[r2SCAN+rVV10] bare GaN(10-10) surface, reaction Be (adatom) + Ga (top layer) → Be (top layer) + Ga (adatom) (incorporation of an adatom), 1.32 nm² cell (remark: not checked against measurements): incorporation energy (negative if favourable) = -1.86 eV
[harmonic transition-state theory on RPBE//rev-vdW-DF2] the reaction CH3C(CH2)CH3* → CH3C(CH2)CH2* + H* on Cu(111) (remark: the reactant is unbound in this method, so this means little): lg(k_fwd/s⁻¹) at 200 °C = 0.0, lg(k_fwd/s⁻¹) at 300 °C = 2.2, lg(k_fwd/s⁻¹) at 400 °C = 3.7
[r2SCAN+rVV10//rev-vdW-DF2] SiClF3* dissociation to SiF3* and Cl* on Mo/Si-terminated t-MoSi2(110) (remark: the same calculation in rev-vdW-DF2 missed its lab check): forward activation barrier from the adsorbed reactant = 0.45 eV, E_TS − E(gas-phase reactant) = -0.09 eV
[r2SCAN+rVV10] Ta(NtBu)(NEt2)3 adsorbed on bare Cu2O(111), coverage 0.81 per nm², intact (remark: not checked against measurements; the surface is metastable, as it has a lower form): adsorbate binding energy E_b (more negative = stronger binding) = -2.92 eV
[r2SCAN with spin–orbit coupling + Boltzmann transport with a constant mean free path] hexagonal IrMg3 (P63cm, hexagonal), r2SCAN structure (remark: not checked against measurements): orbital contribution to the transverse MR ratio (3-axis avg., B·λ = 100 T·nm) = 8.4 %, orbital contribution to the transverse MR ratio (3-axis avg., B·λ = 1000 T·nm) = 100 %, longitudinal orbital MR (three-axis average, field × mean free path = 100 T nm) = 3.1 %, longitudinal orbital MR (three-axis average, field × mean free path = 1000 T nm) = 31 %
[LAK on r2SCAN geometries] In-Ga-Zn oxide (amorphous, 3:2:1 metal atomic ratio), O atom (bonded to 1 In and 2 Ga; 2.85 Å from the defect) at an O vacancy (charge +2; the missing O was bonded to 2 In and 2 Ga; nearest metals In at 2.2 Å, Ga at 2.2 Å, Ga at 2.3 Å, In at 2.4 Å and In at 3.0 Å) (remark: such values missed their lab check; a learned potential made the glass; includes a lasting rearrangement of the glass): ¹⁷O NMR quadrupolar coupling parameter C_Q = 4.16 MHz
[r2SCAN+rVV10] free-standing TiO2(101) thin film (rutile, P42/mnm, 6 cation layers), at +2% biaxial strain, bare (remark: not checked against measurements): average Bader charge on the cations of cation plane 1, counting inwards from the surface (mean of the two sides) = 2.28 e, average Bader charge on the cations of cation plane 2, counting inwards from the surface (mean of the two sides) = 2.35 e, average Bader charge on the cations of cation plane 3, counting inwards from the surface (mean of the two sides) = 2.35 e
[r2SCAN-D4/SMD//B3LYP-D4 with no outer waters and a literature proton hydration energy] aqueous-phase deprotonation reaction [Sn(C2H3N3)(H2O)3]²⁺ → [Sn(C2H3N3)(OH)(H2O)2]⁺ + H⁺, ligand, in any protonation state: 1,2,4-triazole (remark: the same calculation in ωB97M-V/SMD missed its lab check; the method's mean absolute error on like measurements is 4.0 log units): dissociation constant (pKa, 25 °C) = -0.3
[r2SCAN] cubic nickel monoaluminide (NiAl) (Pm-3m, cubic), O off-centre on a vacant Ni site, CsCl type structure, 108-site supercell: intermediate principal value of the double-force tensor = 0.3 eV, largest eigenvalue of the elastic dipole tensor = 2.2 eV
[optB88-vdW//r2SCAN+rVV10] amorphous HfO2 with 6.7 OH per nm², reaction Ru(tmm)(CO)3 → Ru(tmm)(CO)2* + CO (Ru(tmm)(CO)3 = tricarbonyl(trimethylenemethane)ruthenium) at a full inhibitor layer of butylphosphonic acid (bound by BuPO3H2 + OH* → PC4H10O3* + H2O; 3.3 per nm²), less one molecule per cell,, 1.19 nm² cell (remark: not checked against measurements; one patch of a glass that a learned potential made): reaction energy from the separated reactants to the adsorbed products = 0.64 eV, reaction energy from the separated reactants to the separated products = 0.80 eV
[LAK] YNiC2 (Amm2), r2SCAN structure, axes a < b < c (remark: the lattice has imaginary phonons at 295 K in one or more functionals): ballistic conductance per unit area across the (001) plane = 0.171 ×10¹⁵ S/m², ballistic conductance per unit area across the (100) plane = 0.573 ×10¹⁵ S/m², ballistic conductance per unit area across the (010) plane = 0.277 ×10¹⁵ S/m², ballistic conductance per unit area across the (110) plane = 0.458 ×10¹⁵ S/m², ballistic conductance per unit area across the (101) plane = 0.497 ×10¹⁵ S/m², ballistic conductance per unit area across the (011) plane = 0.243 ×10¹⁵ S/m²
[harmonic transition-state theory on r2SCAN+rVV10//rev-vdW-DF2] CH2NH* → CH2N* + H* on Pt(111) (remark: the same calculation in rev-vdW-DF2 missed its lab check on barriers): lg(k_fwd/s⁻¹) at 200 °C = 1.2, lg(k_fwd/s⁻¹) at 300 °C = 3.4, lg(k_fwd/s⁻¹) at 400 °C = 5.0, log10 of the reverse rate coefficient in s⁻¹ per surface site at 300 °C, for unit coverages of the reacting species = 1.6, reactive sticking coefficient at 300 °C (log10) = 0.0
[r2SCAN on r2SCAN+rVV10 geometries] bare Ge(100) in the p(2×2) buckled-dimer reconstruction, C atom (bonded to 2 C and N) of intact adsorbed aniline, coverage 0.78 per nm²: Bader charge on C in the ground state = 0.14 e
[r2SCAN+rVV10] a 5-atom Sn cluster on hydroxylated α-Al2O3(0001), with 15.3 bridging OH per nm², lowest form found, unreacted with the surface (remark: this method missed its lab check; may include a change of the surface itself): energy cost of splitting off one atom as an isolated adatom = 1.55 eV
[HSE06 on r2SCAN geometries] amorphous InGaZnO4 of low density (5.24 g/cm³), O atom (bonded to 3 Ga; 3.87 Å from the defect) at an O vacancy (charge 0; the missing O was bonded to 1 Ga and 3 Zn; nearest metals Ga at 1.6 Å, Zn at 1.7 Å, Zn at 2.5 Å, Zn at 2.6 Å and Zn at 3.7 Å) (remark: such values missed their lab check; a learned potential made the glass): ¹⁷O NMR quadrupolar coupling parameter C_Q = 6.02 MHz
[RPBE//rev-vdW-DF2] N adatom on Mo(110) precovered with 12.5 NH per nm², 1.12 nm² cell (remark: the same calculation in rev-vdW-DF2 missed its lab check on clean surfaces): formation energy relative to NH3(g) and H2(g) = 0.25 eV, shift in adsorption energy vs. the clean surface (positive if weaker) = 0.83 eV
[PBE0-D3(BJ)] the gas-phase reaction Y(OAc)3 → Y(OAc)2 + OAc (remark: not checked against measurements; the functionals disagree widely): ΔH_diss(298 K) of the bond = 568.7 kJ mol⁻¹, reaction entropy at 298 K and 1 bar = 182 J/(mol K)
[r2SCAN+rVV10] Ca/Ge co-doped zinc-blende GaN (8.33% Ca and 8.33% Ge, as fractions of cation sites), stress-free, one quasi-random Ga40Ca4Ge4N48 cell: ECN of N = 3.8, mean bond distance of N to its bonded neighbours = 1.948 Å
[r2SCAN] monoclinic zirconium(IV) oxide (P21/c, monoclinic), C(O)-Si(Zr) associate, charge +4, at a 3-fold site of O, C1 symmetry, local vibrational mode: the 2nd highest of 3, mainly a stretch of O-C (remark: its lab check passed, but had no case like this): harmonic isotopic shift Δν relative to ¹²C on ¹³C labeling of the defect's C atom = -35.2 cm⁻¹, harmonic isotopic shift on replacing ¹⁶O with ¹⁸O at a site 1.30 Å from the defect's C = -22.9 cm⁻¹
[r2SCAN] polar o-ZrO2 (Pca21) with 12.5% Y on the cation sublattice in adjacent-site clusters and 3.12% compensating vacancies on the O sublattice, stress-free, Zr28Y4O62 cell, single domain, axis 1 the long one and 3 along the polarization as counted from fluorite (remark: not checked against measurements; the polar phase is strongly distorted): second-order elastic constant C44 = 68 GPa, second-order elastic constant C55 = 58 GPa, second-order elastic constant C66 = 86 GPa
[r2SCAN with HSE06 band edges] Ta3N5 (Cmcm), interstitial Ar, in the growth that favours it most, with chemical potentials relative to the elements of 0 eV for Ar (remark: a lower state may be missing; not checked against measurements): charge-state 0 formation energy (E_F at the VB maximum) = 3.69 eV, formation energy for E_F in the middle of the band gap = 3.69 eV
[r2SCAN+rVV10] NiSi(010) (clean surface, Pnma indexing, b = shortest axis), I atom (bonded to Si of the surface) of reacted HI (split into I (on Si) and H (on Si)), coverage 0.89 per nm² (remark: the thin slab distorts; the surface is metastable, as it has a lower form; other products may be lower): iodine–silicon bond distance to the surface = 2.51 Å, height above the topmost non-hydrogen atom of the adsorbate-free surface = 2.4 Å
[r2SCAN+rVV10] tetragonal (P42/nmc) ZrO2 with Ga on 12.5% of the cation sites and F on 6.25% of the anion sites, stress-free, one quasi-random Zr28Ga4O60F4 cell: ECN of F = 2.2, mean bond distance of F to its bonded neighbours = 2.144 Å
[ωB97M-V/C-PCM//B3LYP-D4 with no outer waters and a literature proton hydration energy] ionization equilibrium [Mn(OH)(H2O)5]⁺ ⇌ H⁺ + [Mn(OH)2(H2O)3] + H2O in aqueous media (remark: the same calculation in ωB97M-V/SMD missed its lab check): dissociation constant (pKa, 25 °C) = 11.4
[r2SCAN on r2SCAN+rVV10 geometries] a free-standing (100) film of 8 cation layers cut from rock salt (Fm-3m) MgO, 2×2 cell, with 2 NH3 taken up on each face per 35 Å² cell (remark: not checked against measurements; sensitive to the arrangement of H): size of the vacuum-level shift from one face to the other = 0.00 eV
[LDA] polar orthorhombic (Pca21) ZrO2 with Lu on 6.25% of the cation sites and compensating vacancies on 1.56% of the O sites, (001) film at -2% biaxial strain, one quasi-random Zr30Lu2O63 cell (remark: not checked against measurements): a lattice parameter = 5.111 Å, b-axis lattice constant = 4.926 Å, cell parameter c = 5.129 Å
[rev-vdW-DF2] adlayer of atomic H on Al/Cu-terminated θ-CuAl2(101), 1.41 nm² cell (remark: the surface itself rearranges): Φ(θ = 14.9 nm⁻²) = 4.52 eV, mean net charge per adsorbate from Bader analysis, coverage 14.9 per nm² = -0.70 e, Φ(θ = 17.1 nm⁻²) = 4.42 eV, mean net charge per adsorbate from Bader analysis, coverage 17.1 per nm² = -0.69 e, Φ(θ = 23.4 nm⁻²) = 4.84 eV, mean net charge per adsorbate from Bader analysis, coverage 23.4 per nm² = -0.67 e
[r2SCAN+rVV10] Ca/Hf co-substituted wurtzite AlN with cation-site fractions of 16.7% Ca and 16.7% Hf, (0001) film at 0% biaxial strain, one quasi-random Al32Ca8Hf8N48 cell: mean in-plane Born effective charge of Al (plane normal to c) = 2.63 e, Z*_33(Al), mean, with axis 3 along c = 2.74 e, mean in-plane Born effective charge of Ca (plane normal to c) = 2.18 e, Z*_33(Ca), mean, with axis 3 along c = 2.24 e, mean in-plane Born effective charge of Hf (plane normal to c) = 3.49 e, Z*_33(Hf), mean, with axis 3 along c = 3.81 e
[ωB97X-D3(BJ)] the transition state of the gas-phase reaction CH3CH2SH + SiH(NH2)3 → H2 + Si(NH2)3(SCH2CH3), singlet path; second reactant: a molecular model of a hydride on nitride; surface modeled: silicon nitride: absolute frequency of the imaginary mode = 976 cm⁻¹, bond length d_H–Si of the additional bond between the two reacting species = 1.82 Å, Mayer bond index of the additional H–Si bond joining the two reactants = 0.19, Hirshfeld fragment charge (first reactant) = -0.11 e
[r2SCAN+rVV10] amorphous SiOCN containing 11 atomic percent hydrogen (modeled as Si40O40N18C10H14), reaction Si-N + NH3 → Si-NH2 + H-N of one molecule with one Si-N bond, at one 1.77 Å bond picked as typical, with the attacked Si bonded to 1 O and 3 N, and the leaving N to 3 Si at angles of 119° and 122° to the bond, with the molecule beside it, before it reacts (remark: the glass is a bond-switching model): atoms-in-molecules (AIM) charge on the Si undergoing attack = 3.11 e, AIM charge on the departing nitrogen atom = -2.30 e, Bader charge of the nitrogen from the molecule = -1.24 e, partial charge (Bader) on the transferred H = 0.40 e
[scalar-relativistic CCSD(T)] an isolated pair of neutral Kr and Xe atoms, lowest electronic state found, relative to the separate atoms (remark: the same calculation in r2SCAN missed its lab check on noble gases' repulsion below 80 eV): energy relative to the separated atoms at R = 1.8 Å = 21.51 eV, energy relative to the separated atoms at R = 2 Å = 12.48 eV, energy relative to the separated atoms at R = 2.2 Å = 7.116 eV, energy relative to the separated atoms at R = 2.4 Å = 3.982 eV, energy relative to the separated atoms at R = 2.6 Å = 2.179 eV, energy relative to the separated atoms at R = 2.8 Å = 1.162 eV
[r2SCAN] amorphous Ga-Zn oxide (Ga:Zn = 1:1), O atom (bonded to 1 Ga and 3 Zn; 3.24 Å from the defect) at an O vacancy holding one H (charge +1; as H on metal; the missing O was bonded to 2 Ga and 2 Zn; nearest metals Zn at 1.8 Å, Zn at 2.0 Å, Ga at 2.5 Å, Zn at 3.0 Å and Ga at 3.0 Å) (remark: not checked against measurements; a learned potential made the glass; without the cell's charged background, about 0.2 eV higher per unit of positive charge; with the core hole its sign may differ): O 1s binding energy shift without final-state effects, relative to the O average in the defect-free film = 0.26 eV, initial-state contribution to the O 1s binding energy shift, referenced to the same atom with no defect present = -0.01 eV